Nb-Fe-Ni-Ru compound NbFeNiRu (space group Pmmm, orthorhombic) by DFT-r2SCAN -> Bader volume averaged over Nb sites 12.6 Å³, Bader volume averaged over Fe sites 11.6 Å³, Bader volume averaged over Ni sites 12.6 Å³, Bader volume averaged over Ru sites 16.6 Å³
potassium calcium tungsten oxide K2Ca2WO6 (space group C2/m, monoclinic) by DFT-HSE06 -> computed bandgap 4.94 eV